When C20H40Cl2CoN8O6 (No. 2) is calculated with r²SCAN+rVV10 shifted to the HSE06 gap, the onset of direct absorption at 1 per μm is 6.28 eV, the computed onset above band gap is 1.67 eV, the onset of direct absorption at 10 per μm is 7.90 eV, the direct absorption at 589 nm is 0.00 per μm and the efficiency of an ideal solar cell 0.5 μm thick by direct absorption is 0.0 %. We ran r²SCAN+rVV10 shifted to the HSE06 gap on C12H18Cl4N4Zn (No. 2) and found that its onset of direct absorption at 1 per μm is 4.13 eV, its computed onset above band gap is 0.14 eV, its onset of direct absorption at 10 per μm is 4.29 eV, its direct absorption at 589 nm is 0.00 per μm and its efficiency of an ideal solar cell 0.5 μm thick by direct absorption is 0.0 %. We ran r²SCAN+U shifted to the HSE06 gap on alpha-KMo2O13P3 and found that its onset of direct absorption at 1 per μm is 3.54 eV, its computed onset above band gap is 0.49 eV, its onset of direct absorption at 10 per μm is 5.09 eV, its direct absorption at 589 nm is 0.00 per μm and its efficiency of an ideal solar cell 0.5 μm thick by direct absorption is 1.0 %. When CaCl6CsNp (No. 163) is calculated with r²SCAN+rVV10 shifted to the HSE06 gap, the onset of direct absorption at 1 per μm is 5.22 eV, the computed onset above band gap is 1.28 eV, the onset of direct absorption at 10 per μm is 5.27 eV, the direct absorption at 589 nm is 0.00 per μm and the efficiency of an ideal solar cell 0.5 μm thick by direct absorption is 0.0 %. We ran r²SCAN shifted to the HSE06 gap on CuP2O6 (copper metaphosphate) (No. 15) and found that its onset of direct absorption at 1 per μm is 4.77 eV, its computed onset above band gap is 0.02 eV, its onset of direct absorption at 10 per μm is 5.28 eV, its direct absorption at 589 nm is 0.00 per μm and its efficiency of an ideal solar cell 0.5 μm thick by direct absorption is 0.0 %. We ran r²SCAN shifted to the HSE06 gap on DyINa2O6 (No. 14) (remark: 4f levels left out) and found that its onset of direct absorption at 1 per μm is 5.00 eV, its computed onset above band gap is 0.35 eV, its onset of direct absorption at 10 per μm is 5.72 eV, its direct absorption at 589 nm is 0.00 per μm and its efficiency of an ideal solar cell 0.5 μm thick by direct absorption is 0.0 %. We ran r²SCAN shifted to the HSE06 gap on AsBrO4Sr2 (No. 57) and found that its onset of direct absorption at 1 per μm is 5.45 eV, its computed onset above band gap is 0.27 eV, its onset of direct absorption at 10 per μm is 6.50 eV, its direct absorption at 589 nm is 0.00 per μm and its efficiency of an ideal solar cell 0.5 μm thick by direct absorption is 0.0 %. We ran r²SCAN+rVV10 shifted to the HSE06 gap on C34H32N4O8Zn2 (No. 2) and found that its onset of direct absorption at 1 per μm is 4.23 eV, its computed onset above band gap is 0.02 eV, its onset of direct absorption at 10 per μm is 5.39 eV, its direct absorption at 589 nm is 0.00 per μm and its efficiency of an ideal solar cell 0.5 μm thick by direct absorption is 0.0 %. We ran r²SCAN shifted to the HSE06 gap on F4FrLu (No. 15) and found that its onset of direct absorption at 1 per μm is 7.83 eV, its computed onset above band gap is 0.22 eV, its onset of direct absorption at 10 per μm is 9.60 eV, its direct absorption at 589 nm is 0.00 per μm and its efficiency of an ideal solar cell 0.5 μm thick by direct absorption is 0.0 %. We ran r²SCAN shifted to the HSE06 gap on Sr2SiO4 (strontium orthosilicate) (No. 11) and found that its onset of direct absorption at 1 per μm is 6.75 eV, its computed onset above band gap is 0.83 eV, its onset of direct absorption at 10 per μm is 7.34 eV, its direct absorption at 589 nm is 0.00 per μm and its efficiency of an ideal solar cell 0.5 μm thick by direct absorption is 0.0 %. We ran r²SCAN shifted to the HSE06 gap on Ba2Nb2O10Te (No. 61) and found that its onset of direct absorption at 1 per μm is 5.07 eV, its computed onset above band gap is 0.12 eV, its onset of direct absorption at 10 per μm is 5.37 eV, its direct absorption at 589 nm is 0.00 per μm and its efficiency of an ideal solar cell 0.5 μm thick by direct absorption is 0.0 %. When Cu2MnS4Si (No. 31) is calculated with r²SCAN shifted to the HSE06 gap, the onset of direct absorption at 1 per μm is 3.18 eV, the computed onset above band gap is 0.30 eV, the onset of direct absorption at 10 per μm is 3.57 eV, the direct absorption at 589 nm is 0.00 per μm and the efficiency of an ideal solar cell 0.5 μm thick by direct absorption is 3.4 %. When S (sulfur) (No. 20) is calculated with r²SCAN+rVV10 shifted to the HSE06 gap, the onset of direct absorption at 1 per μm is 2.80 eV, the computed onset above band gap is 0.18 eV, the onset of direct absorption at 10 per μm is 2.94 eV, the direct absorption at 589 nm is 0.00 per μm and the efficiency of an ideal solar cell 0.5 μm thick by direct absorption is 6.5 %. We ran r²SCAN+rVV10 shifted to the HSE06 gap on C6H9O9P3 (No. 2) and found that its onset of direct absorption at 1 per μm is 5.08 eV, its computed onset above band gap is 0.10 eV, its onset of direct absorption at 10 per μm is 5.41 eV, its direct absorption at 589 nm is 0.00 per μm and its efficiency of an ideal solar cell 0.5 μm thick by direct absorption is 0.0 %. We ran r²SCAN shifted to the HSE06 gap on Al4LaNd3O12 (No. 155) (remark: 4f levels left out) and found that its onset of direct absorption at 1 per μm is 5.95 eV, its computed onset above band gap is 0.31 eV, its onset of direct absorption at 10 per μm is 6.61 eV, its direct absorption at 589 nm is 0.00 per μm and its efficiency of an ideal solar cell 0.5 μm thick by direct absorption is 0.0 %. When Mg3O16V8Zn (No. 5) is calculated with r²SCAN+U shifted to the HSE06 gap, the onset of direct absorption at 1 per μm is 2.91 eV, the computed onset above band gap is 0.12 eV, the onset of direct absorption at 10 per μm is 2.96 eV, the direct absorption at 589 nm is 0.00 per μm and the efficiency of an ideal solar cell 0.5 μm thick by direct absorption is 5.0 %. When C15H13F2NO4 (No. 2) is calculated with r²SCAN+rVV10 shifted to the HSE06 gap, the onset of direct absorption at 1 per μm is 3.42 eV, the computed onset above band gap is 0.08 eV, the onset of direct absorption at 10 per μm is 3.51 eV, the direct absorption at 589 nm is 0.00 per μm and the efficiency of an ideal solar cell 0.5 μm thick by direct absorption is 1.6 %. When Ba2O6PaPu (No. 14) is calculated with r²SCAN shifted to the HSE06 gap, the onset of direct absorption at 1 per μm is 2.83 eV, the computed onset above band gap is 0.08 eV, the onset of direct absorption at 10 per μm is 3.51 eV, the direct absorption at 589 nm is 0.00 per μm and the efficiency of an ideal solar cell 0.5 μm thick by direct absorption is 5.6 %. We ran r²SCAN+U shifted to the HSE06 gap on α-MnO5Te2 and found that its onset of direct absorption at 1 per μm is 4.19 eV, its computed onset above band gap is 1.00 eV, its onset of direct absorption at 10 per μm is 4.93 eV, its direct absorption at 589 nm is 0.00 per μm and its efficiency of an ideal solar cell 0.5 μm thick by direct absorption is 0.1 %. We ran r²SCAN+rVV10 shifted to the HSE06 gap on C4H8Cl2GeO2 (No. 15) and found that its onset of direct absorption at 1 per μm is 5.47 eV, its computed onset above band gap is 0.25 eV, its onset of direct absorption at 10 per μm is 5.63 eV, its direct absorption at 589 nm is 0.00 per μm and its efficiency of an ideal solar cell 0.5 μm thick by direct absorption is 0.0 %. We ran r²SCAN+U shifted to the HSE06 gap on FrCuFeF6 (P1) and found that its onset of direct absorption at 1 per μm is 3.86 eV, its computed onset above band gap is 0.00 eV, its onset of direct absorption at 10 per μm is 4.95 eV, its direct absorption at 589 nm is 0.00 per μm and its efficiency of an ideal solar cell 0.5 μm thick by direct absorption is 0.1 %. We ran r²SCAN+rVV10 shifted to the HSE06 gap on C8H5ClN4 (No. 2) and found that its onset of direct absorption at 1 per μm is 4.10 eV, its computed onset above band gap is 0.21 eV, its onset of direct absorption at 10 per μm is 4.20 eV, its direct absorption at 589 nm is 0.00 per μm and its efficiency of an ideal solar cell 0.5 μm thick by direct absorption is 0.0 %. When ordered Mg0.5Cd0.5I2 (No. 166) is calculated with r²SCAN+rVV10 shifted to the HSE06 gap, the onset of direct absorption at 1 per μm is 4.14 eV, the computed onset above band gap is 0.80 eV, the onset of direct absorption at 10 per μm is 4.44 eV, the direct absorption at 589 nm is 0.00 per μm and the efficiency of an ideal solar cell 0.5 μm thick by direct absorption is 0.1 %. When Cs2F12Sc3Tl (No. 166) is calculated with r²SCAN shifted to the HSE06 gap, the onset of direct absorption at 1 per μm is 6.82 eV, the computed onset above band gap is 0.27 eV, the onset of direct absorption at 10 per μm is 6.90 eV, the direct absorption at 589 nm is 0.00 per μm and the efficiency of an ideal solar cell 0.5 μm thick by direct absorption is 0.0 %. We ran r²SCAN+U+rVV10 shifted to the HSE06 gap on KVBr3 (P63/mmc) and found that its onset of direct absorption at 1 per μm is 4.17 eV, its computed onset above band gap is 0.11 eV, its onset of direct absorption at 10 per μm is 5.06 eV, its direct absorption at 589 nm is 0.00 per μm and its efficiency of an ideal solar cell 0.5 μm thick by direct absorption is 0.0 %. When C15H7F3N2OS (No. 2) is calculated with r²SCAN+rVV10 shifted to the HSE06 gap, the onset of direct absorption at 1 per μm is 3.73 eV, the computed onset above band gap is 0.03 eV, the onset of direct absorption at 10 per μm is 3.82 eV, the direct absorption at 589 nm is 0.00 per μm and the efficiency of an ideal solar cell 0.5 μm thick by direct absorption is 0.5 %. We ran r²SCAN+rVV10 shifted to the HSE06 gap on Fr3H2Br (P-3m1) and found that its onset of direct absorption at 1 per μm is 3.46 eV, its computed onset above band gap is 0.19 eV, its onset of direct absorption at 10 per μm is 3.88 eV, its direct absorption at 589 nm is 0.00 per μm and its efficiency of an ideal solar cell 0.5 μm thick by direct absorption is 1.4 %. When RbBiCr4O14 (P21/c) is calculated with r²SCAN shifted to the HSE06 gap, the onset of direct absorption at 1 per μm is 3.46 eV, the computed onset above band gap is 0.03 eV, the onset of direct absorption at 10 per μm is 3.52 eV, the direct absorption at 589 nm is 0.00 per μm and the efficiency of an ideal solar cell 0.5 μm thick by direct absorption is 1.4 %. When ordered Na0.625Li0.375Cl (No. 166) is calculated with r²SCAN shifted to the HSE06 gap, the onset of direct absorption at 1 per μm is 6.86 eV, the computed onset above band gap is 0.01 eV, the onset of direct absorption at 10 per μm is 7.43 eV, the direct absorption at 589 nm is 0.00 per μm and the efficiency of an ideal solar cell 0.5 μm thick by direct absorption is 0.0 %. We ran r²SCAN+rVV10 shifted to the HSE06 gap on C18H38N4O8 (No. 2) and found that its onset of direct absorption at 1 per μm is 6.82 eV, its computed onset above band gap is 0.13 eV, its onset of direct absorption at 10 per μm is 7.44 eV, its direct absorption at 589 nm is 0.00 per μm and its efficiency of an ideal solar cell 0.5 μm thick by direct absorption is 0.0 %. We ran r²SCAN+rVV10 shifted to the HSE06 gap on C14H13F2N3O2S (No. 2) and found that its onset of direct absorption at 1 per μm is 2.90 eV, its computed onset above band gap is 0.05 eV, its onset of direct absorption at 10 per μm is 2.95 eV, its direct absorption at 589 nm is 0.00 per μm and its efficiency of an ideal solar cell 0.5 μm thick by direct absorption is 3.7 %. We ran r²SCAN shifted to the HSE06 gap on CmSb5O12 (No. 166) and found that its onset of direct absorption at 1 per μm is 4.88 eV, its computed onset above band gap is 0.23 eV, its onset of direct absorption at 10 per μm is 5.05 eV, its direct absorption at 589 nm is 0.00 per μm and its efficiency of an ideal solar cell 0.5 μm thick by direct absorption is 0.0 %.